Calculated properties

When a Si DB backed by three Si atoms near the Si(001)/Al$_{2}$O$_{3}$ interface (0.9 Å into the Si from interface 1, the upper (001) face of Si against Al2O3, total charge +1, reaction: Si-H + H on an anion → bare Si + H2) is calculated with DFT (r2SCAN) (remark: one path at one site in one model; the same calculation in HSE06 missed its lab check), the E$_{rel}$ of the initial state (ref. neutral DB alone, H$_{2}$(g) and one hole at the Si VB edge) is -1.31 eV and the energy of the transition state with respect to a lone neutral dangling bond, a free H$_{2}$ molecule and a hole at the Si VBM is 0.50 eV.
When a silicon dangling bond back-bonded to three silicon atoms near the interface of SiO$_{2}$ with Si(001) (model #3) (0.8 Å into the Si from interface 2, total charge +1, reaction: Si-H + H on an anion → bare Si + H2) is calculated with HISS (remark: one path at one site in one model; the H2 is bound to the site; the reactants have a lower arrangement; the same calculation in HSE06 missed its lab check), the E$_{rel}$ of the initial state (ref. neutral DB alone, H$_{2}$(g) and one hole at the Si VB edge) is -0.11 eV.